crystal	system	method	remark	shift in the average of the top and bottom electron barriers on switching the polarization from down to up [eV]
a shorted capacitor of tetragonal (P4mm) PbTiO3 (001) between Pt(001) electrodes	17 cation planes thick, ending in TiO2, fcc Pt strained to fit the film, abrupt single-domain model, with Nb in place of all the outermost cations at its top interface	LDA on r2SCAN+rVV10 geometries	not checked against measurements; a band edge may be pinned at the Fermi level	0.29
shorted MIM capacitor with a wurtzite Al0.67Sc0.33N(0001) dielectric and Al(111) electrodes	8 cation planes thick, ordered alloy with zigzag chains of the rarer cation, fcc Al strained to fit the film, abrupt single-domain model, with 1 N added for each outermost cation at its top interface	r2SCAN+rVV10	not checked against measurements; an electrode reconstructed; a band edge is near the Fermi level in r2SCAN+rVV10, so carriers may spill into the film	-0.90